First-principles data

| Compound | Symmetry | Case | Method | Result |
|---|---|---|---|---|
| NiSi2 | I4/mmm | under -0.75% of biaxial strain in the (001) plane | LDA | electronic density of states near the Fermi level (within about 0.4 eV) 0.286 states/eV per atom |
| Hf4RuRh3 | I4/mmm | (100) surface, 4.5 Å film | HSE06 | electron work function 3.94 eV |
| MgVO$_{3}$ | Cmcm | (110) facet, 4.7-Å-thick slab | N12-SX | computed energy gap 3.44 eV |
| BeCdSe2 | I-42d | - | vdW-DF-cx | effective mass of electrons 0.16 m0 |